Computed values

1. monoclinic Cd₃SSeTe (Cm): PET-OMAD-S (machine-learned potential) energy of formation -0.5 eV per atom